Na3TlO2 (sodium thallium oxide) [Pnma, no. 62] was studied in r2SCAN, where its wavenumber of the most intense Raman band equals 73 cm-1, its percentage contribution of the strongest mode to the total integrated Raman intensity equals 13, its scattering efficiency of the strongest Raman line equals 72 ×10⁻⁹ per cm per sr, its Raman scattering efficiency dS/dΩ summed over all modes equals 540 ×10⁻⁹ per cm per sr and its mean ε∞ equals 4.48.

Within r2SCAN, CuMg(SeO3)2 [C2/m] (at 300 K) is found to have a phonon frequency at which cumulative κ_lat reaches 50% of the total of 61 cm-1 and a phonon frequency at which cumulative κ_lat reaches 90% of the total of 194 cm-1.

gallium mononitride was studied in r2SCAN, where its compressive thermal stress along a per unit temperature rise in a fixed cell at room temperature equals 2.3 MPa/K, its thermal pressure coefficient along the b axis at room temperature equals 2.3 MPa/K and its thermal pressure coefficient along the c axis at room temperature equals 2.1 MPa/K.

NaGaGe2O6 clinopyroxene was studied in r2SCAN, where its cV(298 K) equals 0.550 J/g·K.